Simulation summary

IrCuZn6 (space group Pmm2, orthorhombic) by r²SCAN => shear modulus 52.7 GPa, Young's modulus 140 GPa, Poisson ratio 0.33, density 10 g/cm³, hydrostatic bulk modulus 134 GPa, universal anisotropy index 0.29
MnPd3Au (space group C2/c, monoclinic) by r²SCAN => sizes of spin moments (with spin-orbit coupling, Mn) 4.25 μB
TaAsO4 (space group Pc, monoclinic) by r²SCAN => theoretical band gap 3.07 eV
InGaF4 (space group C2/c) by r2SCAN+rVV10 => energy of formation -2.53 eV/atom
Hf6VAs2 (space group P-62m, hexagonal) by r²SCAN => states at the Fermi level 0.67 per eV per atom
Pa3UO8 (space group R-3m) by r²SCAN (remark: One compound that might be among its lowest competing phases, Pa2U3O10 (structure by analogy, space group C2/m, with 15 atoms in its primitive cell), went uncalculated, so the energy above the hull may be too low) => energy above hull 3 meV/atom
LiNpVO6 (space group P-1) by r2SCAN+U => net moment 0.11 μB/atom
Mg8Zr (space group I4/mmm, tetragonal) by r²SCAN => field gradient Vzz (Zr) -6.63 ×10²¹ V/m², field gradient's asymmetry (Zr) 0.00, quadrupole coupling size (Zr) 28.2 MHz, highest NQR line (Zr) 8.46 MHz
V3Ru3Ir2 (space group Pmmm, orthorhombic) by r²SCAN => shear modulus 115 GPa, Young's modulus 306 GPa, Poisson ratio 0.33, density 12.8 g/cm³, hydrostatic bulk modulus 292 GPa, universal anisotropy index 0.70
ZrPt5Si (space group P4/mmm) by r²SCAN => volume 15.9 Å³/atom
In4P6N12S (space group Cm, monoclinic) by r2SCAN shifted to the HSE06 gap => refractive index at long wavelengths 2.32, electronic permittivity 5.41, refractive index at 589 nm 2.39, birefringence at long wavelengths 0.086, birefringence at 589 nm 0.277, onset of direct absorption at 1 per μm 1.77 eV
C12H14O16Zn3 (space group P-1) by r2SCAN+rVV10 => mean Bader basin volume (Zn) 10.0 Å³, mean Bader basin volume (H) 4.1 Å³, mean Bader basin volume (C) 6.1 Å³, mean Bader basin volume (O) 15.7 Å³